DFT results

A cesium substitutional on barium in RuLaMgBaO₆ (space group #82) (on 1 of 4 sublattice sites) was studied in vdW-DF2 (remark: not the ground state; doubtful: it includes the strain energy of another functional's geometry), where its energy of substitution equals 4.98 eV.

Within r2SCAN meta-GGA, an arsenic substitutional on antimony (4-fold site) in Zn₇Ru₉Sb₈ (space group #225) (on 1 of 8 sublattice sites) is found to have an energy of substitution of 0.06 eV.

A bismuth substitutional on tin (next to 1 Ge, 2 Si and 1 Sn) in Sn₂GeSi₂ (space group #2) (on 1 of 12 sublattice sites) was studied in SG4 (remark: doubtful: it includes the strain energy of another functional's geometry), where its energy of substitution equals 0.87 eV.

C substituting for O in KBaTa2O6 (space group I4/mmm) (1 in 18) was studied in HSE06 hybrid DFT, where its energy of substitution equals 5.85 eV.

N substituting for C (site 6 of 7) in Hf3Ta4C7 (space group Cm) (1 in 21) was studied in PET-OMat-S (machine-learned potential), where its energy of substitution equals -1.38 eV.

Within MACE-MPA-0 (machine-learned potential), an aluminum substitutional on silicon (site 2 of 2) in Y₂Mg₃Si₃N₈ (space group #6) (on 1 of 6 sublattice sites) is found to have an energy of substitution of 0.27 eV.

Within AM05, a calcium substitutional on barium (next to 6 Au and 12 Pt) in Au₅Pt₅Ba₂ (space group #47) (on 1 of 4 sublattice sites) (remark: doubtful: it includes the strain energy of another functional's geometry) is found to have an energy of substitution of 0.20 eV.

N substituting for C in V3SiC (space group Cmcm) (1 in 6) was studied in AM05 (remark: doubtful: it includes the strain energy of another functional's geometry), where its energy of substitution equals -1.69 eV.

A silicon substitutional on arsenic (site 4 of 4) in GaIn₇As₈ (space group #3) (on 1 of 16 sublattice sites) was studied in MS0 (remark: doubtful: it includes the strain energy of another functional's geometry), where its energy of substitution equals 1.64 eV.

Within r2SCAN meta-GGA, O substituting for N (next to 2 Ru) in La2RuN3 (space group Immm) (1 in 15) is found to have an energy of substitution of -3.07 eV.

Within r2SCAN meta-GGA, a phosphorus substitutional on sulfur in hafnium disulphide (space group #141) (on 1 of 16 sublattice sites) (remark: doubtful: it includes the strain energy of another functional's geometry) is found to have an energy of substitution of 3.05 eV.

A zinc substitutional on tin in Sn₃Y₅ (space group #193) (on 1 of 12 sublattice sites) was studied in r2SCAN meta-GGA, where its energy of substitution equals 1.80 eV.

Within PET-OMat-S (machine-learned potential), a lead substitutional on indium (6-fold site) in In₃Pt₂ (space group #164) (on 1 of 18 sublattice sites) is found to have an energy of substitution of 0.92 eV.

Within PET-MAD-S 1.6 (machine-learned potential), a germanium substitutional on carbon in AlRuZr₄C₂ (space group #187) (on 1 of 8 sublattice sites) is found to have an energy of substitution of 2.90 eV.

Within MACE-MPA-0 (machine-learned potential), a ruthenium substitutional on tin in LiNbO3-type zinc metastannate (space group #161) (on 1 of 8 sublattice sites) is found to have an energy of substitution of 2.94 eV.

Within PET-OMAD-S (machine-learned potential), a zinc substitutional on gallium (site 1 of 2) in AlGa₃N₂P₂ (space group #38) (on 1 of 18 sublattice sites) is found to have an energy of substitution of 0.66 eV.

Within DFT (PBEsol), a silicon substitutional on germanium (site 2 of 2) in SrGe₃ (space group #139) (on 1 of 24 sublattice sites) is found to have an energy of substitution of 0.23 eV.

Within r2SCAN meta-GGA, Pd substituting for Ga in chalcopyrite CuGaTe2 (space group I-42d) (1 in 10) is found to have an energy of substitution of 1.18 eV.

An arsenic substitutional on sulfur (site 4 of 4) in SnPb₆S₇ (space group #71) (on 1 of 14 sublattice sites) was studied in TM (remark: doubtful: it includes the strain energy of another functional's geometry), where its energy of substitution equals 1.36 eV.

A nickel substitutional on cobalt in Pd₃CoSi₄ (space group #6) (on 1 of 4 sublattice sites) was studied in OFR2 (remark: doubtful: it includes the strain energy of another functional's geometry), where its energy of substitution equals 0.13 eV.

Within r2SCAN meta-GGA, Pb substituting for Ta (7-fold site) in Ta3B4 (space group Immm) (1 in 15) is found to have an energy of substitution of 7.43 eV.

An aluminum substitutional on zinc (site 1 of 4) in ZnMgSe₂ (space group #8) (on 1 of 8 sublattice sites) was studied in optB86b-vdW (remark: doubtful: it includes the strain energy of another functional's geometry), where its energy of substitution equals 0.80 eV.

An iodine substitutional on selenium in MoNbS₃Se (space group #1) (on 1 of 6 sublattice sites) was studied in r²SCAN+D3(BJ), where its energy of substitution equals 0.01 eV.

An iodine substitutional on tellurium in AuTeH (space group #2) (on 1 of 12 sublattice sites) was studied in optB88-vdW, where its energy of substitution equals 0.15 eV.

Within PET-OMat-S (machine-learned potential), an antimony substitutional on germanium (site 2 of 3) in Sn₃Si₄Ge₇ (space group #146) (on 1 of 14 sublattice sites) is found to have an energy of substitution of 0.47 eV.

Within DFT-LDA, a manganese substitutional on magnesium in Ga₂MgCa (space group #225) (on 1 of 8 sublattice sites) (remark: doubtful: it includes the strain energy of another functional's geometry) is found to have an energy of substitution of 1.68 eV.

Within r2SCAN meta-GGA, an oxygen substitutional on fluorine (1-fold site) in cesium tetrafluoroantimonate(III) (space group #5) (on 1 of 16 sublattice sites) is found to have an energy of substitution of 2.52 eV.

Within DFT (PBEsol), a phosphorus substitutional on tellurium (next to 2 V and 1 Zr) in a sheet of VZr₂S₄Te₂ (on 1 of 6 sublattice sites) is found to have an energy of substitution of 0.61 eV.

Pt substituting for Pd (next to 6 Ag, 4 Pd and 2 Sn) in Pd3Ag2Sn (space group P2/m) (1 in 12) was studied in DFT (PBEsol), where its energy of substitution equals 0.18 eV.

A germanium substitutional on aluminum (site 2 of 2) in Al₄Ga₄PAs₇ (space group #146) (on 1 of 8 sublattice sites) was studied in MACE-MPA-0 (machine-learned potential), where its energy of substitution equals 0.65 eV.

A phosphorus substitutional on sulfur (site 2 of 4) in Cd₈S₄SeTe₃ (space group #6) (on 1 of 8 sublattice sites) was studied in MACE-MPA-0 (machine-learned potential), where its energy of substitution equals 1.14 eV.

Within HSE06 hybrid DFT, a substitutional silver atom (site 1 of 2) in germanium-III (on 1 of 48 sublattice sites) (remark: doubtful: it includes the strain energy of another functional's geometry) is found to have an energy of substitution of 2.06 eV.